DFT results

CsCl-type YIr
functional: DFT (r2SCAN)
remark: the magnetic order is undecided
magnetization M: 0.00 μB/atom

Mg2Al2Se3S2 (space group No. 164)
functional: rev-vdW-DF2
magnetization M: 0.00 μB/atom

spodumene (LiAlSi2O6)
functional: hybrid DFT (HSE06)
magnetization M: 0.00 μB/atom

lanthanum molybdenum oxide (LaMoO3) (space group No. 62)
functional: r²SCAN+U
magnetization M: 0.00 μB/atom

AgCuHgSiSe4 (space group No. 82)
functional: DFT (r2SCAN)
magnetization M: 0.00 μB/atom

Ti4Cd3 (space group I4/mmm)
functional: DFT (r2SCAN)
remark: the magnetic order is undecided
magnetization M: 0.35 μB/atom

ordered Hf0.5Zr0.5Ir (space group No. 38)
functional: DFT (r2SCAN)
magnetization M: 0.00 μB/atom

SiTe (space group No. 36)
functional: optB86b-vdW
magnetization M: 0.00 μB/atom

intermetallic Ba2Pd2Sn (space group No. 43)
functional: DFT (r2SCAN)
magnetization M: 0.00 μB/atom

CaLaFeTaO6 (space group No. 7)
functional: DFT (r2SCAN)
magnetization M: 0.00 μB/atom

strontium tantalum oxide (Sr5Ta4O15) (space group No. 164)
functional: hybrid DFT (HSE06)
magnetization M: 0.00 μB/atom

copper mercury aluminum telluride (CuHg2AlTe4) (space group No. 121)
functional: r²SCAN+rVV10
magnetization M: 0.00 μB/atom

barium ruthenium oxide (Ba3Ru2O9) (space group No. 167)
functional: DFT (r2SCAN)
magnetization M: 0.29 μB/atom

Cu2CdGeSe3S (space group No. 8)
functional: hybrid DFT (HSE06)
magnetization M: 0.00 μB/atom

Sc3Sb2Se (space group Immm)
functional: r²SCAN+rVV10
magnetization M: 0.00 μB/atom

lanthanum carbide (LaC) (space group No. 139)
functional: DFT (r2SCAN)
magnetization M: 0.48 μB/atom

Cu23Sn6 (space group Fm-3m)
functional: DFT (r2SCAN)
magnetization M: 0.00 μB/atom

LuZnGaO4 (space group R3m)
functional: r²SCANh
magnetization M: 0.00 μB/atom

copper beryllium gallium telluride (CuBe2GaTe4) (space group No. 82)
functional: DFT (r2SCAN)
magnetization M: 0.00 μB/atom

FeNiSb (space group F-43m)
functional: DFT (r2SCAN)
magnetization M: 0.00 μB/atom
observed: saturation moment per atom 0.787 μB (C1_b half-Heusler)

Sc2Mg2Co (space group I4/mmm)
functional: r²SCAN+rVV10
magnetization M: 0.00 μB/atom

tantalum selenide (TaSe5) (space group No. 63)
functional: rev-vdW-DF2
magnetization M: 0.00 μB/atom

scandium rhodium carbide (Sc3RhC4) (space group No. 12)
functional: DFT (r2SCAN)
magnetization M: 0.00 μB/atom

PdCd2Ga (space group P63/mmc)
functional: DFT (r2SCAN)
magnetization M: 0.00 μB/atom